DFT results

Formula  Symmetry  System  Theory  Remark  Highest stable charge [e]  Lowest stable charge [e]
hexagonal lanthana  P-3m1  palladium-for-lanthanum substitution (Pd_La)  HSE  a further charge may be stable  3  -3
zinc-blende GaAs  F-43m  Ge on As's site  HSE  not checked against measurements  0.00  -1